crystal & space group & method & computed smallest valence-to-conduction band separation at the same k-point [eV] \\
\hline
CaY2BeO5 & Pnma, orthorhombic & r2SCAN & 3.77 \\
InSbTe3 & R3m & HSE06 & 0.67 \\